Task: estimate the HSE06-D3(BJ)//r²SCAN+rVV10 result for the etch step (*O)SiF3 + CF3(g) → *O• + SiF3(CF3)(g) (CF3• breaking the last Si-O back bond, from the Si side; once the site has reacted with 2 HF) on amorphous SiO<sub>2</sub> film surface carrying 4.1 fluorine atoms per nm² (starting geometry around one Si atom: Si-F bonds of 1.56, 1.57 and 1.57 Å, Si-O bond of 1.60 Å, in a cell of 1.45 nm²) (remark: this method missed its lab check on barriers; a lower path may exist; one patch of a glass that a learned potential made; one site of one small amorphous model; semilocal DFT tends to lower or remove radicals' barriers; the surface is metastable, as it has a lower form).
Answer: activation energy E<sub>a</sub>, referenced to the adsorbed state 3.38 eV and saddle-point energy relative to the separated reactants 3.25 eV

Q: What does RPBE//r²SCAN+rVV10 give for the reaction CH3* → CH2* + H* (decomposition of an adsorbed fragment; the group's H moves to a surface N atom that is three or more bonds from its site, and its C atom bonds to a surface In atom that is two bonds from its site) at two bonded surface atoms (In-CH3 and N-H) on otherwise clean InN(11-20) (1.40 nm² cell) (remark: r2SCAN+rVV10 missed its lab check on barriers)?
A: The activation energy is 1.42 eV and the barrier for the reverse reaction is 0.52 eV.

Q: What does RPBE//r²SCAN+rVV10 give for the reaction OH* + H2O2 → OOH* + H2O (surface group's replacement) on hydroxylated hexagonal-phase La<sub>2</sub>O<sub>3</sub> (0001) (OH coverage = 10.0 nm⁻²) (1.20 nm² surface cell) (remark: not checked against measurements; a higher saddle may lie on the way; the barrier may be largely the molecule's release from another site; the product isn't quite the equation's)?
A: The E<sub>a</sub> (relative to the adsorbed state) is 0.38 eV, the ΔE<sub>TS</sub> with reactants at infinite separation as reference is -0.16 eV, the activation energy of the reverse reaction starting from the adsorbed products is 0.00 eV and the E<sub>a</sub>,overall incl. desorption (largest energy increase from any state to a later one) is 0.38 eV.

Task: estimate the HSE06-D3(BJ)//r²SCAN+rVV10 with a ωB97M-V cluster correction result for the etch step (*GeH)(*Si)2Si(OH) + H2O(g) + H2O(g) → (*Si)2Si(OH)2 + *GeH2 + H2O(g) (H2O breaking the Si-Ge dimer bond, with a second H2O as the proton's relay) on (100) surface of Si<sub>0.5</sub>Ge<sub>0.5</sub> in the 2×1 reconstruction with one H at each end of every dimer (Si site with initial bond lengths Si–O 1.66 Å, Si–Si 2.35 and 2.36 Å, Si–Ge 2.47 Å, cleavage of the 2.47 Å bond, 1.22 nm² surface cell) (remark: r2SCAN+rVV10 missed its lab check on barriers; one random arrangement of the alloy; the saddle may be that of another motion).
Answer: forward barrier from the adsorbed state 0.99 eV, saddle-point energy relative to the separated-reactant asymptote 0.18 eV and reverse barrier height measured from the adsorbed product state 1.51 eV

Task: estimate the HSE06-D3(BJ)//r²SCAN+rVV10 with a ωB97M-V cluster correction result for the reaction Si-H* + InEt3 → Si-InEt2* + C2H6 (ligand exchange on a hydrogen-ended surface) on Si(100)-2×1 slab with the dangling bond of every dimer atom saturated by one H (1.18 nm² supercell) (remark: not checked against measurements).
Answer: forward barrier from the adsorbed state 1.20 eV, saddle-point energy relative to the reactant asymptote 0.42 eV, E<sub>a</sub>,rev (from adsorbed products) 2.14 eV and overall ΔE‡ including the desorption step (greatest rise from any state to any that follows it) 1.20 eV

Task: estimate the rev-vdW-DF2//r²SCAN+rVV10 result for the etch step (*Ge)2Ge(OH)2 + HF(g) → (*Ge)GeF(OH)2 + *GeH (HF breaking the Ge-Ge back bond; once the site has reacted with 1 H2O) on H-Ge(100) surface (2×1, 1 H on each dimer atom) (1.28 nm² surface cell) (remark: r2SCAN+rVV10 missed its lab check on barriers).
Answer: forward barrier from the adsorbed state 1.82 eV, saddle-point energy relative to the separated-reactant asymptote 1.27 eV and reverse activation barrier 1.32 eV

Task: estimate the RPBE//r²SCAN+rVV10 result for the etch step (*N)3SiF + HF(g) → (*N)2SiF2 + *NH (HF breaking the Si-N back bond) on amorphous Si<sub>3</sub>N<sub>4</sub> surface terminated with 4.3 NH<sub>2</sub> and 4.3 NH per nm² (attack on the 1.75 Å bond of the Si with pre-reaction bonds to F (1.61 Å) and N (1.74, 1.74, 1.75 Å), in a cell of 1.16 nm²) (remark: r2SCAN+rVV10 missed its lab check on barriers; a proton is already shared or passed in the adsorbed state; its edge-sharing tetrahedra may be unusually reactive; one patch of a glass that a learned potential made; one site of one small amorphous model; the surface is metastable, as it has a lower form).
Answer: forward barrier from the adsorbed state 2.08 eV

Q: What does r²SCAN+rVV10 give for the reaction Si-O + HCl → Si-Cl + H-O of one molecule with one Si-O bond in borophosphosilicate glass (BPSG) with 3 B and 2 P atoms per 14 Si atoms (Si<sub>28</sub>B<sub>6</sub>P<sub>4</sub>O<sub>75</sub> cell) (at the bond with the lowest TS energy found) (remark: barely checked against measurements; the glass is a bond-switching model; probably about 0.2 eV too low, to judge by coupled cluster on molecules; a higher saddle may lie on the way)?
A: The E<sub>act</sub> with respect to the molecule's most favorable state next to the bond is 1.33 eV.